Simulation summary

a single Au adatom on Au(111) | r2SCAN+rVV10 | d_min(adatom–Au) at the saddle point of the lowest-energy hopping path: 2.63 Å | elevation above the unadsorbed surface's outermost atom at the activated state of the easiest hop: 1.98 Å | q_Bader(TS), lowest-barrier hop: -0.08 e | adatom local spin magnetic moment, magnitude, by Hirshfeld analysis at the saddle of the minimum-barrier hop: 0.00 μ_B